Q: What does r2SCAN give for cubic BAs in F-43m (in biaxial tension in (110), equal strains in the plane, free along its normal)?
A: The d(B–As) of the most stretched bond at biaxial strain ε = 10% is 2.279 Å, the d(B–As) of the most stretched bond at biaxial strain ε = 12% is 2.328 Å, the d(B–As) of the most stretched bond at biaxial strain ε = 14% is 2.379 Å, the d(B–As) of the most stretched bond at biaxial strain ε = 16% is 2.435 Å, the d(B–As) of the most stretched bond at biaxial strain ε = 18% is 2.493 Å and the d(B–As) of the most stretched bond at biaxial strain ε = 20% is 2.558 Å.